Calculated properties

Within r2SCAN+rVV10, monoclinic Ru3AlSb4 (Pm) is found to have a volume of 19.3 Å³ per atom.
tetragonal Fe2MnAl (I4/mmm) was studied in r2SCAN, where its volume equals 12.6 Å³ per atom.